First-principles data

rhombohedral AlIrPtTa (R3m), constrained to the TaIrCoAl lattice / HISS / calculated energy band gap: 0.0 eV
hexagonal PbTe (lead(II) telluride) (P6_3/mmc), +1.6% strain applied along the [11-20] axis / HSE06 / calculated energy band gap: 0.3 eV [expt.: unstrained PbTe (phase not stated): band gap = 0.31 eV (298 K, direct, at L point)]
trigonal Al9ScZr2 (P-3m1) / PBEsol / calculated energy band gap: 0.0 eV
monoclinic HgCN2 (mercury(II) cyanamide) (P2_1/c), -1.2% strain applied along the [001] axis / DD-RSH-CAM / calculated energy band gap: 4.0 eV